Simulation summary

- Au2PdRhBa6 in R3: r2SCAN nearest neighbours (Ba–Rh) 3.06 Å, nearest neighbours (Ba–Pd) 3.23 Å, nearest neighbours (Ba–Au) 3.29 Å
- GaPtMo3N in P2_13: r2SCAN nearest neighbours (Mo–N) 2.11 Å, nearest neighbours (Pt–Ga) 2.53 Å
- SnTiZrO6 in P4_2nm: r2SCAN nearest neighbours (Ti–O) 1.95 Å, nearest neighbours (Sn–O) 2.06 Å, nearest neighbours (Zr–O) 2.09 Å
- VLi2Br4 in Cmmm: r²SCAN+U nearest neighbours (V–Br) 2.66 Å, nearest neighbours (Li–Br) 2.73 Å